formula; space group; case; method; remark; energy of formation [eV/atom]
ScWRu; Imma; -; DFT-PBEsol; -; -0.22
trigonal Cs₂FeF₆; P3̄m1; in the ferromagnetic phase; AM05; doubtful: it includes the strain energy of another functional's geometry; -2.37